tetragonal NiPdMn₂ (I4/mmm) was studied in DFT (PBEsol) (remark: not the ground state), where its c-axis unscreened plasma energy equals 6.851 eV, its directionally averaged resistivity–mean free path product equals 9.966 10⁻¹⁶ Ω m², its in-plane ρ0 × λ (⊥ c) equals 13.43 10⁻¹⁶ Ω m² and its product of resistivity and electron mean free path along the c direction equals 6.576 10⁻¹⁶ Ω m².